DFT results

otherwise clean silicon (001) surface with 2×1 periodicity and a single germanium atom immediately below the reaction site, reaction GeH3* → GeH2* + H* (decomposition of an adsorbed fragment; the group's H moves to a surface Si atom that is two bonds from its site) at the two atoms of one dimer (Si-GeH3 and Si-H), 2.36 nm² cell
functional: r2SCAN+rVV10
H-Si distance at the transition state (a bond that the reaction forms): 1.56 Å
Ge-H distance at the transition state (a bond that the reaction breaks): 2.13 Å
lower bound on the transition state's imaginary frequency: 238 cm-1